Calculated properties

- TiCo2P2 (space group P-3m1): mBEEF (remark: doubtful: the average over energy may be far from the value at the Fermi level itself, and can even change the other way) density of states within about 0.4 eV of the Fermi level 0.671 states/eV per atom
- RbCs2Cu3P2 (space group R-3m): PBEsol static dielectric constant 14
- IrRh2Al3 (space group P4/mmm): HSE12s density of states within about 0.4 eV of the Fermi level 0.206 states/eV per atom
- CrB-type YGe: rMS-RPBEl density of states within about 0.4 eV of the Fermi level 0.502 states/eV per atom
- TiIrRh (space group P2/c), 2/2 SL: PBEsol bulk modulus 264 GPa
- C15 TaV2 (space group Fd-3m): PBEsol lattice constant a 7.051 Å, density 10.72 g/cm³, mean distance to the nearest neighbour 2.636 Å, mean distance from Ta to its 16 nearest neighbours 2.956 Å [measured: a = 7.16 Å (MgCu2 type, neutron diffraction)]
- AgPtB (space group P-3m1), 4/4 SL: HSE06 computed band gap 0.0 eV
- tetragonal BaO2 (space group I4/mmm): LDA (remark: doubtful: it includes the strain energy of another functional's geometry) formation energy -2.2 eV/atom [measured: formation enthalpy = -634 kJ/mol (298 K)]
- YPtSiGe (space group Amm2), 1/1 SL: OFR2 (remark: doubtful: it includes the strain energy of another functional's geometry) formation energy -0.9 eV/atom
- Ti2Pt (space group I4/mmm): PET-OMat-S (machine-learned potential) elastic constant C44 82.21 GPa, highest zone-centre vibration of the computed cell 309.2 cm⁻¹, Poisson's ratio (Hill average) 0.326, longitudinal speed of sound in a polycrystal 4.801 km/s, transverse speed of sound in a polycrystal 2.440 km/s, elastic Debye temperature 322.8 K
- CsTmO2 (space group R-3m): HISS volume 18 Å³/atom
- BaSrZn2Si2 (space group P4mm): PET-OMAD-S (machine-learned potential) volume 23 Å³/atom
- CdHgS2 (space group P4/mmm), 1/1 SL: WC volume 20 Å³/atom
- PtCu3 (space group I4/mmm): EAM (force field) volume 12 Å³/atom
- Ti3Ag (space group Pm-3n): r2SCAN formation energy 0.0 eV/atom
- Cu2InAlS2Se2 (space group P1): optB88-vdW computed band gap 0.6 eV
- V3Cr3Au2 (space group R32), 1 + 1 superlattice: OFR2 (remark: doubtful: it includes the strain energy of another functional's geometry) formation energy 0.1 eV/atom
- Pt2Pd2Ni2AlGa (space group Pmmm), 1/1 SL: OFR2 (remark: doubtful: it includes the strain energy of another functional's geometry) formation energy -0.5 eV/atom
- Mg2GeSiN4 (space group I-4): optPBE-vdW volume 11 Å³/atom
- LaPdAlGa (space group C2/m), 2/2 SL: r2SCAN mean distance from Ga to its 3 nearest neighbours 2.547 Å, mean distance from Al to its 3 nearest neighbours 2.543 Å
- Pd6SeS (space group Amm2), 1/1 SL: r2SCAN formation energy -0.2 eV/atom
- Hf3Zr3GeBi2 (space group P3), 2/2 SL: PET-MAD-S 1.6 (machine-learned potential) volume 23 Å³/atom
- Au2In2Bi (space group P3m1): TM (remark: doubtful: it includes the strain energy of another functional's geometry) formation energy 0.0 eV/atom
- SnSiC (space group I-4m2): PET-OMat-S (machine-learned potential) formation energy 0.6 eV/atom